| Formula | Symmetry | Functional | Result |
|---|---|---|---|
| tetragonal CaPd<sub>2</sub>Al<sub>2</sub> | I4/mmm, #139 | r2SCAN | average QTAIM atomic volume of Ca 13.9 Å3; average QTAIM atomic volume of Pd 29.2 Å3; average QTAIM atomic volume of Al 11.1 Å3 |
| triclinic Fe<sub>4</sub>Al<sub>11</sub> | P-1, #2 | r2SCAN | average QTAIM atomic volume of Fe 26.6 Å3; average QTAIM atomic volume of Al 8.8 Å3 |
| tetragonal Ca<sub>2</sub>PdZn<sub>4</sub>Si<sub>3</sub> | P-4m2, #115 | r2SCAN | average QTAIM atomic volume of Ca 13.7 Å3; average QTAIM atomic volume of Pd 21.2 Å3; average QTAIM atomic volume of Zn 15.7 Å3; average QTAIM atomic volume of Si 22.0 Å3 |
| RbTl2RhBr6 | P21/c | r2SCAN+rVV10 | average QTAIM atomic volume of Rb 28.4 Å3; average QTAIM atomic volume of Tl 31.9 Å3; average QTAIM atomic volume of Rh 14.6 Å3; average QTAIM atomic volume of Br 35.1 Å3 |
| HgBeTe₂ | P-4m2 | r2SCAN+rVV10 | average QTAIM atomic volume of Hg 28.3 Å3; average QTAIM atomic volume of Be 3.3 Å3; average QTAIM atomic volume of Te 40.3 Å3 |
| tetragonal Co<sub>4</sub>RuAl<sub>5</sub> | P4/mmm, #123 | r2SCAN | average QTAIM atomic volume of Co 17.8 Å3; average QTAIM atomic volume of Ru 21.4 Å3; average QTAIM atomic volume of Al 5.1 Å3 |
| monoclinic Mn<sub>3</sub>OF<sub>8</sub> | Cc, #9 | r2SCAN+U | average QTAIM atomic volume of Mn 7.2 Å3; average QTAIM atomic volume of O 14.0 Å3; average QTAIM atomic volume of F 13.3 Å3 |
| TlPaS₃ | R-3 | r2SCAN+rVV10 | average QTAIM atomic volume of Tl 31.3 Å3; average QTAIM atomic volume of Pa 19.1 Å3; average QTAIM atomic volume of S 32.1 Å3 |
| Ta3Ru | Cmcm | r2SCAN | average QTAIM atomic volume of Ta 15.8 Å3; average QTAIM atomic volume of Ru 19.5 Å3 |
| hexagonal BaHgSn | P6<sub>3</sub>/mmc, #194 | r2SCAN | average QTAIM atomic volume of Ba 30.0 Å3; average QTAIM atomic volume of Hg 33.8 Å3; average QTAIM atomic volume of Sn 38.8 Å3 |
| tetragonal TiRhPdGa | I-4m2, #119 | r2SCAN | average QTAIM atomic volume of Ti 9.4 Å3; average QTAIM atomic volume of Rh 18.0 Å3; average QTAIM atomic volume of Pd 17.1 Å3; average QTAIM atomic volume of Ga 12.9 Å3 |
| orthorhombic Cs<sub>2</sub>HgBr | Cmcm, #63 | r2SCAN+rVV10 | average QTAIM atomic volume of Cs 45.5 Å3; average QTAIM atomic volume of Hg 48.2 Å3; average QTAIM atomic volume of Br 49.6 Å3 |
| orthorhombic Cu<sub>14</sub>ZnGa | Amm2, #38 | r2SCAN | average QTAIM atomic volume of Cu 11.7 Å3; average QTAIM atomic volume of Zn 11.7 Å3; average QTAIM atomic volume of Ga 12.7 Å3 |
| tetragonal Mn<sub>4</sub>Co<sub>5</sub>Ga | P4/mmm, #123 | r2SCAN | average QTAIM atomic volume of Mn 10.6 Å3; average QTAIM atomic volume of Co 12.4 Å3; average QTAIM atomic volume of Ga 11.7 Å3 |
| monoclinic Sr<sub>2</sub>BiInO<sub>6</sub> | P2<sub>1</sub>/c, #14 | r2SCAN | average QTAIM atomic volume of Sr 16.4 Å3; average QTAIM atomic volume of Bi 12.3 Å3; average QTAIM atomic volume of In 11.4 Å3; average QTAIM atomic volume of O 14.3 Å3 |
| trigonal NaLi<sub>2</sub>Ba<sub>3</sub>H<sub>9</sub> | P-3m1, #164 | r2SCAN | average QTAIM atomic volume of Na 8.1 Å3; average QTAIM atomic volume of Li 3.4 Å3; average QTAIM atomic volume of Ba 26.4 Å3; average QTAIM atomic volume of H 12.1 Å3 |
| orthorhombic Ba<sub>3</sub>Ag<sub>3</sub>In<sub>8</sub> | Immm, #71 | r2SCAN | average QTAIM atomic volume of Ba 28.1 Å3; average QTAIM atomic volume of Ag 25.3 Å3; average QTAIM atomic volume of In 28.8 Å3 |
| tetragonal ZrCrAl<sub>6</sub> | P4/mmm, #123 | r2SCAN | average QTAIM atomic volume of Zr 16.3 Å3; average QTAIM atomic volume of Cr 15.8 Å3; average QTAIM atomic volume of Al 16.1 Å3 |
| monoclinic La<sub>4</sub>COS<sub>2</sub> | P2/m, #10 | r2SCAN | average QTAIM atomic volume of La 21.9 Å3; average QTAIM atomic volume of C 20.4 Å3; average QTAIM atomic volume of O 15.7 Å3; average QTAIM atomic volume of S 27.2 Å3 |
| RhGaGe | Ima2 | r2SCAN | average QTAIM atomic volume of Rh 17.0 Å3; average QTAIM atomic volume of Ga 13.8 Å3; average QTAIM atomic volume of Ge 16.1 Å3 |
| trigonal ScCrNbO<sub>6</sub> | P-31c, #163 | r2SCAN+U | average QTAIM atomic volume of Sc 8.7 Å3; average QTAIM atomic volume of Cr 6.7 Å3; average QTAIM atomic volume of Nb 8.8 Å3; average QTAIM atomic volume of O 12.6 Å3 |
| orthorhombic NbFeB<sub>3</sub> | Cmcm, #63 | r2SCAN | average QTAIM atomic volume of Nb 10.9 Å3; average QTAIM atomic volume of Fe 9.5 Å3; average QTAIM atomic volume of B 7.9 Å3 |
| LiBaNpSe3 | Cmcm | r2SCAN+rVV10 | average QTAIM atomic volume of Li 3.5 Å3; average QTAIM atomic volume of Ba 27.7 Å3; average QTAIM atomic volume of Np 22.0 Å3; average QTAIM atomic volume of Se 37.1 Å3 |
| orthorhombic Mg<sub>2</sub>Au | Pnma, #62 | r2SCAN | average QTAIM atomic volume of Mg 6.8 Å3; average QTAIM atomic volume of Au 43.4 Å3 |
| Hf2Zn3Al | Fmmm | r2SCAN | average QTAIM atomic volume of Hf 15.9 Å3; average QTAIM atomic volume of Zn 18.1 Å3; average QTAIM atomic volume of Al 14.3 Å3 |
| monoclinic Y<sub>3</sub>Sn<sub>2</sub>Si<sub>2</sub> | C2/m, #12 | r2SCAN | average QTAIM atomic volume of Y 17.3 Å3; average QTAIM atomic volume of Sn 34.4 Å3; average QTAIM atomic volume of Si 23.4 Å3 |
| orthorhombic LaInCl<sub>4</sub> | Pnma, #62 | r2SCAN+rVV10 | average QTAIM atomic volume of La 19.7 Å3; average QTAIM atomic volume of In 28.7 Å3; average QTAIM atomic volume of Cl 27.7 Å3 |
| monoclinic Ni<sub>8</sub>GaB<sub>2</sub> | C2/m, #12 | r2SCAN | average QTAIM atomic volume of Ni 10.5 Å3; average QTAIM atomic volume of Ga 11.4 Å3; average QTAIM atomic volume of B 7.1 Å3 |
| triclinic C<sub>28</sub>H<sub>40</sub>O<sub>2</sub> | P-1, #2 | r2SCAN+rVV10 | average QTAIM atomic volume of C 9.3 Å3; average QTAIM atomic volume of H 6.7 Å3; average QTAIM atomic volume of O 15.8 Å3 |
| orthorhombic Sn<sub>4</sub>Sb<sub>3</sub>Se | Cmmm, #65 | r2SCAN+rVV10 | average QTAIM atomic volume of Sn 24.8 Å3; average QTAIM atomic volume of Sb 31.4 Å3; average QTAIM atomic volume of Se 29.5 Å3 |
| orthorhombic BaPdScS<sub>3</sub> | Cmcm, #63 | r2SCAN | average QTAIM atomic volume of Ba 25.3 Å3; average QTAIM atomic volume of Pd 18.0 Å3; average QTAIM atomic volume of Sc 10.4 Å3; average QTAIM atomic volume of S 25.9 Å3 |
| Ba3CaBi6Se13 | P21/m | r2SCAN+rVV10 | average QTAIM atomic volume of Ba 26.9 Å3; average QTAIM atomic volume of Ca 14.1 Å3; average QTAIM atomic volume of Bi 24.4 Å3; average QTAIM atomic volume of Se 34.1 Å3 |